monoclinic NbRb₂CsSe₃Te (Cm, monoclinic), uniaxial strain ∥ [010]: +3%
functional: r2SCAN meta-GGA
strain energy per atom: 1.485 meV/atom
uniaxial stress (tension positive): 0.371 GPa

tetragonal ordered AlP₀.₇₅As₀.₂₅ (I4̄2m, tetragonal), uniaxial strain ∥ [001]: +2.4%
functional: GFN1-xTB (tight binding)
strain energy per atom: 2.497 meV/atom
uniaxial stress (tension positive): 1.599 GPa

tetragonal MnCs₂I₅Br (I4mm, tetragonal)
functional: PET-OMat-S (machine-learned potential)
elastic stiffness c44: 5.24 GPa
polycrystalline Poisson's ratio ν (Hill average): 0.262
longitudinal wave speed c_L in a polycrystal: 1.685 km s⁻¹
polycrystalline transverse sound velocity: 0.957 km s⁻¹
Debye temperature from elastic constants: 90.08 K

orthorhombic SiSSe (Ima2, orthorhombic)
functional: evGW@r2SCAN
theoretical band gap: 4.79 eV

YWN3 (R3c), -1% uniaxial strain along [11-20]
functional: DFT (PBEsol)
static k value: 78.1

tetragonal CuTaGe₂ (P4/nmm, tetragonal)
functional: HSE06 hybrid DFT
remark: without LO-TO splitting
highest Γ-point phonon frequency: 246 cm^-1

rhombohedral ordered PbZnSe₁.₅Te₀.₅ (R3m, rhombohedral)
functional: DFT (PBEsol)
theoretical band gap: 0.47 eV

hexagonal CuNiLa₂Ge₂ (P6̄m2, hexagonal)
functional: PET-OMat-S (machine-learned potential)
remark: without LO-TO splitting
highest Γ-point phonon frequency: 215 cm^-1

HfW2VC4 (I4/mmm)
functional: WC
density of states N(E) averaged over approximately E_F ± 0.2 eV: 0.492 states/eV per atom

monoclinic arsenic telluride, uniaxial strain ∥ [001]: -4.5%
functional: r2SCAN+D3(BJ)
first-shell Te bond distance (max.): 3.201 angstrom
average lateral strain: 1.158 %

rhombohedral Si₃H₁₂GaN (R3m, rhombohedral)
functional: rVV10
remark: without LO-TO splitting
highest Γ-point phonon frequency: 2220 cm^-1

Mg2CdNi3Zn2 (Immm), on the lattice of Mg2CdPd3Zn2
functional: r2SCAN+rVV10
density of states N(E) averaged over approximately E_F ± 0.2 eV: 0.386 states/eV per atom